Crystal & System & Theory & Remark & Quadrupole coupling C_Q of ¹⁷O [MHz] \\
\hline
amorphous InGaZnO$_4$ & O atom (bonded to 1 In, 1 Ga and 1 Zn; 3.51 Å from the defect) at an O vacancy (charge +2; the missing O was bonded to 2 In and 1 Ga; nearest metals In at 2.3 Å, In at 2.5 Å, Ga at 3.0 Å, In at 3.2 Å and Ga at 3.4 Å) & HSE06 on r2SCAN geometries & such values missed their lab check; a learned potential made the glass & 5.27 \\